We ran r2SCAN ΔSCF on r2SCAN+rVV10 geometries on a C atom (in a molecule with no bond to the surface; bonded to H, 2 C and Hf; one of 5 alike) of intact adsorbed HfCp(NMe2)3 on amorphous SiO2 with 4.1 Si-CH3 per nm² (coverage 0.69 per nm²) (remark: its lab check passed, but had no case like this; one small patch, and a learned potential made the glass) and found that its binding energy E_b of the carbon 1s level with respect to the vacuum level of the surface without adsorbates (calibrated to one measured line) is 289.17 eV.

When a C atom (bonded to H, N and 2 C; one of 2 alike) of intact adsorbed SiH3(NiPr2) on Ru(0001)-(2×2) with 0.25 ML of O in hcp sites (coverage 0.99 per nm²) is calculated with PBEsol ΔSCF on r2SCAN+rVV10 geometries (remark: its lab check passed, but had no case like this; at best metastable, as a reacted form is lower; the hole is probably overscreened in this small cell), the carbon 1s electron binding energy below the Fermi level after calibration against a single experimental peak is 285.72 eV.

We ran PBEsol ΔSCF on r2SCAN+rVV10 geometries on a C atom (bonded to 3 H and In; one of 2 alike) of intact adsorbed InMe3 on hydroxylated (-111) face of monoclinic-phase HfO2 bearing 2.3 terminal and 2.3 bridging OH groups per square nanometer (coverage 0.76 per nm²) (remark: its lab check passed, but had no case like this) and found that its binding energy E_b of the carbon 1s level with respect to the vacuum level of the surface without adsorbates (calibrated to one measured line) is 288.80 eV.

When a C atom (bonded to 3 F and C; C-F 1.34 to 1.36 Å, C-C 1.51 Å) of intact adsorbed hexafluoroacetylacetone (enol) on clean (110) surface of molybdenum (coverage 0.89 per nm²) is calculated with PBEsol ΔSCF on r2SCAN+rVV10 geometries (remark: its lab check passed, but had no case like this), the carbon 1s electron binding energy below the Fermi level after calibration against a single experimental peak is 291.35 eV.